When tetragonal CsRbNa$_2$Se$_2$ in P4mm is calculated with PBEsol, the hole mass (harmonic mean over directions) is 1.055 m_e, the shear modulus (Hill average) is 10.16 GPa, the Young's modulus (Hill average) is 26.13 GPa, the elastic constant C11 is 37.80 GPa and the elastic constant C12 is 7.30 GPa. When rhombohedral InGa$_2$AlSb$_4$ in R3m is calculated with r2SCAN (remark: doubtful: the gap is so narrow that the bands may be inverted), the hole mass (harmonic mean over directions) is 0.070 m_e. We ran r2SCAN on monoclinic MgZn$_3$TeSe$_3$ in Pm (remark: doubtful) and found that its hole mass (harmonic mean over directions) is 0.494 m_e. We ran PBEsol on rhombohedral CsLiH$_2$ in R3m and found that its hole mass (harmonic mean over directions) is 0.825 m_e. When Hg2Zn4TeSSe4 in C2 is calculated with r2SCAN+D4+SOC, the hole mass (harmonic mean over directions) is 0.178 m_e and the energy of mixing from HgZn2SSe2 and HgZn2TeSe2 in the Imm2 structure is 0.907 meV/atom. We ran BEEF-vdW on cubic CaHfIrAl in F$\bar{4}$3m (remark: doubtful) and found that its hole mass (harmonic mean over directions) is 0.698 m_e. We ran LDA on cubic GaB$_3$N$_4$ in P$\bar{4}$3m and found that its hole mass (harmonic mean over directions) is 0.704 m_e and its energy of mixing from BN and GaN in the F-43m structure is 373.8 meV/atom. When orthorhombic CaBiO$_2$Cl in Cmcm is calculated with LDA (remark: doubtful), the hole mass (harmonic mean over directions) is 1.855 m_e. When MgCa4O5 in I4/m is calculated with LDA, the hole mass (harmonic mean over directions) is 0.821 m_e. We ran PBEsol on cubic K$_3$LiO$_2$ in Pn$\bar{3}$m and found that its hole mass (harmonic mean over directions) is 3.841 m_e and its highest zone-centre vibration of the computed cell is 354.2 cm⁻¹. We ran optPBE-vdW on rhombohedral BiSnSbTe$_4$ in R3m and found that its hole mass (harmonic mean over directions) is 0.132 m_e. We ran PBEsol on InGa2BAs2P2 in Cm (remark: doubtful: the gap is so narrow that the bands may be inverted) and found that its hole mass (harmonic mean over directions) is 0.120 m_e. We ran PBEsol on Ca2ScNbO6 in Fm-3m (remark: doubtful) and found that its hole mass (harmonic mean over directions) is 1.259 m_e. We ran r2SCAN on MgAlInS4 in P222 and found that its hole mass (harmonic mean over directions) is 1.334 m_e, its highest zone-centre vibration of the computed cell is 458.2 cm⁻¹ and its energy of mixing from MgIn2S4 and MgAl2S4 in the P-42m structure is -4.228 meV/atom. When rhombohedral Ba$_2$SrAs$_2$O$_8$ in R$\bar{3}$m is calculated with PBEsol, the hole mass (harmonic mean over directions) is 2.485 m_e, the shear modulus (Hill average) is 36.34 GPa, the Young's modulus (Hill average) is 94.79 GPa, the elastic constant C11 is 118.9 GPa, the elastic constant C12 is 53.51 GPa and the elastic constant C13 is 54.55 GPa. We ran MGGAC on monoclinic InB$_3$N$_4$ in Pm and found that its hole mass (harmonic mean over directions) is 0.437 m_e. We ran r2SCAN on MgCdZn2O4 in Cmmm (remark: doubtful) and found that its hole mass (harmonic mean over directions) is 0.820 m_e. We ran r2SCAN on GePb2Si2C4Sn in P1 and found that its hole mass (harmonic mean over directions) is 0.148 m_e, its highest zone-centre vibration of the computed cell is 733.3 cm⁻¹ and its energy of mixing from GeSi4C4Sn and GePb4C4Sn in the I-4 structure is 33.74 meV/atom. We ran TASK on trigonal AlSi$_2$HS in P3m1 and found that its hole mass (harmonic mean over directions) is 0.284 m_e. When trigonal InSnGaF$_6$ in P3 is calculated with r2SCAN+rVV10 (remark: doubtful), the hole mass (harmonic mean over directions) is 3.845 m_e. When orthorhombic Cd$_2$Mg$_2$STe$_2$Se in Amm2 is calculated with r2SCAN, the hole mass (harmonic mean over directions) is 0.376 m_e, the highest zone-centre vibration of the computed cell is 296.9 cm⁻¹ and the energy of mixing from Cd2Mg2SSe3 and Cd2Mg2STe3 in the Amm2 structure is 4.170 meV/atom. When trigonal YSbO$_2$S in P3m1 is calculated with r2SCAN+rVV10, the hole mass (harmonic mean over directions) is 0.547 m_e. When AgRhS2 in R-3m is calculated with PBEsol, the hole mass (harmonic mean over directions) is 0.878 m_e, the shear modulus (Hill average) is 25.42 GPa, the Young's modulus (Hill average) is 70.50 GPa, the elastic constant C11 is 136.6 GPa and the elastic constant C12 is 61.61 GPa. When rhombohedral MgZn$_3$STe$_3$ in R3m is calculated with r2SCAN+D3(BJ)-ATM, the hole mass (harmonic mean over directions) is 0.309 m_e. When Al3P2As in Imm2 is calculated with PBEsol, the hole mass (harmonic mean over directions) is 0.352 m_e, the shear modulus (Hill average) is 43.60 GPa, the Young's modulus (Hill average) is 111.1 GPa, the Poisson's ratio (Hill average) is 0.274 and the Vickers hardness (empirical estimate) is 6.583 GPa. When monoclinic BaSr$_4$N$_2$O$_2$ in C2/m is calculated with r2SCAN+D3(BJ) (remark: doubtful), the hole mass (harmonic mean over directions) is 1.943 m_e. We ran PBEsol on orthorhombic RbBeBr$_2$Cl in Cmc2$_1$ (remark: doubtful) and found that its hole mass (harmonic mean over directions) is 1.351 m_e. When rhombohedral Hf$_3$Si$_4$C$_7$ in R3m is calculated with HSE06 (remark: doubtful), the hole mass (harmonic mean over directions) is 0.665 m_e. When orthorhombic MgCd$_2$HgSe$_4$ in Pmm2 is calculated with rMS-RPBEl (remark: doubtful), the hole mass (harmonic mean over directions) is 0.235 m_e. When NaInGeO4 in I-4 is calculated with r2SCAN (remark: doubtful), the hole mass (harmonic mean over directions) is 5.476 m_e. We ran vdW-DF-cx on monoclinic Sc$_2$MnNbO$_7$ in Cm (remark: doubtful) and found that its hole mass (harmonic mean over directions) is 4.044 m_e. When rhombohedral BeZn$_4$S$_2$Se$_3$ in R3m is calculated with r2SCAN, the hole mass (harmonic mean over directions) is 0.390 m_e.